Computed values

Q: What does PBEsol on HSE06 geometries give for the complex formed by an aluminum-for-boron substitution and a beryllium-for-boron substitution in hexagonal boron nitride (at the measured lattice, charge +1, spin 1, about C1 symmetry, nucleus: B with 3 N at 1.42 to 1.44 Å, 1.42 Å from the atom with the most spin)?
A: The isotropic ¹¹B hyperfine coupling constant is -8.16 MHz, the ¹¹B anisotropic hyperfine constant b (A∥ = a + 2b) is 1.52 MHz, the e²qQ/h for ¹¹B is 3.58 MHz and the net unpaired spin inside the atomic Voronoi polyhedron is 0.006 electrons.